First-principles data

Ni-Cu-In compound NiCu2In3 (#156); DFT-PBEsol; formation energy per atom: 0.21 eV atom⁻¹
K4Na2SbBi (#187); DFT-r2SCAN; bulk modulus: 15 GPa